Mn2RhAuSb2 in P-4m2 | BEEF-vdW (remark: doubtful: the cell and its end members may not have kept one structure) | mixing energy relative to MnRhSb and MnAuSb in the F-43m structure: -45.92 meV/atom